- orthorhombic MgZr₃N (Pmmm, #47): HSE06 electronic density of states near the Fermi level (within about 0.4 eV) 0.414 states/eV per atom
- cubic Ba₂TaRuO₆ (Fm-3m, #225), In_Ta, 1 in 4: r2SCAN electronic density of states near the Fermi level (within about 0.4 eV) 0.240 states/eV per atom, spin polarisation in the vicinity of the Fermi level -92.87 %, net magnetic moment of the simulation cell (spin only) 6 μB, largest atomic spin magnetic moment 1.046 μB
- orthorhombic TiHf₂NbO₈ (Pmm2, #25), Ta_Hf (site 2 of 2), 1 in 4: r2SCAN electronic density of states near the Fermi level (within about 0.4 eV) 0.133 states/eV per atom
- Pd5InSe (P4/mmm), Te substituting for Se, 1 in 4: PBEsol electronic density of states near the Fermi level (within about 0.4 eV) 0.420 states/eV per atom
- monoclinic Sc₄AsSbBi₂ (P2/m, #10): PBEsol electronic density of states near the Fermi level (within about 0.4 eV) 0.264 states/eV per atom
- tetragonal SrAu₂ZnGa (I-4m2, #119), In_Ga, 1 in 5: AM05 electronic density of states near the Fermi level (within about 0.4 eV) 0.457 states/eV per atom
- monoclinic Ag₅CuAl₄ (Pm, #6): r2SCAN+SOC electronic density of states near the Fermi level (within about 0.4 eV) 0.251 states/eV per atom
- tetragonal LaYAl₂ (P4/mmm, #123), Pb_Al, 1 in 16: HSE12 electronic density of states near the Fermi level (within about 0.4 eV) 0.333 states/eV per atom
- Mg19AlPd8Cu4 (Cm): PBEsol electronic density of states near the Fermi level (within about 0.4 eV) 0.337 states/eV per atom
- orthorhombic NbRuRhPt (Pmmm, #47): r2SCAN electronic density of states near the Fermi level (within about 0.4 eV) 0.568 states/eV per atom
- tetragonal SrIrCoSi₂ (I-4m2, #119), Rh_Co, 1 in 5: r2SCAN electronic density of states near the Fermi level (within about 0.4 eV) 0.341 states/eV per atom
- orthorhombic CaVO₃, Bi_Ca, 1 in 8: HSE06 electronic density of states near the Fermi level (within about 0.4 eV) 0.046 states/eV per atom, spin polarisation in the vicinity of the Fermi level 99.68 %, largest atomic spin magnetic moment 0.999 μB